Computed values

## α-CaF₂, under uniaxial strain of +1.5% in the [001] direction
GGA-PBEsol results
strain energy per atom: 1.066 meV/atom
σ (uniaxial, tension positive): 2.131 GPa

## wurtzite ZnTe (space group P63mc), -2.4% biaxial strain in the (0001) plane
AM05 results
strain energy per atom: 11.15 meV/atom

## rock-salt FNa, biaxially strained by +1% in the (001) plane, cell otherwise fixed
WC results
strain energy per atom: 0.300 meV/atom
mean in-plane normal stress in the tension-positive convention: 1.142 GPa

## CaC2-I (space group I4/mmm), -1.5% uniaxial strain along [110]
PW91 results
strain energy per atom: 1.267 meV/atom
σ (uniaxial, tension positive): -1.549 GPa

## GaN₂Y (space group P3m1), (11-20) biaxial strain, ε = -1.5%
LDA results
strain energy per atom: 3.869 meV/atom
mean in-plane normal stress in the tension-positive convention: -2.742 GPa

## gamma AlTi, (001) biaxial strain, ε = -1.5%
PET-OMAD-S (machine-learned potential) results
strain energy per atom: 3.422 meV/atom
mean in-plane normal stress in the tension-positive convention: -2.470 GPa

## 3C-CSi, under uniaxial strain of -1.6% in the [110] direction
Tersoff (force field) results
strain energy per atom: 3.740 meV/atom
σ (uniaxial, tension positive): -7.224 GPa

## zinc-blende SZn, (001) biaxial strain, ε = +1%
GGA-PBEsol results
strain energy per atom: 0.979 meV/atom
mean in-plane normal stress in the tension-positive convention: 0.905 GPa

## C₂HfSi (space group R3m), (0001) biaxial strain, ε = +1.2%
SCAN results
strain energy per atom: 3.929 meV/atom
mean in-plane normal stress in the tension-positive convention: 4.006 GPa

## GaP, (001) biaxial strain, ε = +2.4%
GFN1-xTB (tight binding) results
strain energy per atom: 8.178 meV/atom
mean in-plane normal stress in the tension-positive convention: 2.381 GPa

## InN, (0001) biaxial strain, ε = +3%
GGA-PBE results
strain energy per atom: 20.11 meV/atom
mean in-plane normal stress in the tension-positive convention: 6.310 GPa

## A15 Nb₃Sn, (001) biaxial strain, ε = +0.5%
PET-OMAD-S (machine-learned potential) results
strain energy per atom: 0.721 meV/atom
mean in-plane normal stress in the tension-positive convention: 1.260 GPa